DFT results

a free-standing (110) film of 6 cation layers cut from tetragonal (P42/nmc) HfO2, indexed on a 3.6 × 3.6 × 5.2 Å cell, at -1.5% biaxial strain, bare by one-shot HSE06 on r2SCAN+rVV10 orbitals and geometries (remark: not checked against measurements; it may have no barrier to the lower form; only metastable; the k-mesh can miss a band edge) => average ionization potential of the two surfaces 8.50 eV, E_vac − E_CBM averaged over both faces 3.16 eV, theoretical E_gap (counting any surface states) 5.34 eV
a free-standing (110) film of 8 cation layers cut from monoclinic (P21/c) Hf0.5Zr0.5O2, Hf and Zr in alternate planes, with 2 H2O taken up on each face per 38 Å² cell by r2SCAN+rVV10 (remark: the same calculation in HSE06 missed its lab check; sensitive to the arrangement of H; the k-mesh can miss a band edge) => bulk-referenced ionization potential (average of the two surfaces) 5.80 eV
free-standing ZrO2 slab (parent phase: polar orthorhombic Pca21, orientation: (001), cation layers: 6), polar axis along c, 1×2 cell, F⁻ adsorption on the positive face and F-for-O substitution on the negative face, 3 of each per 53 Å² cell by r2SCAN+rVV10 (remark: the same calculation in HSE06 missed its lab check; the k-mesh can miss a band edge) => ionisation energy from the bulk band edge (polarisation's positive face) 7.52 eV, bulk-referenced ionization potential of the negatively polarized surface 7.83 eV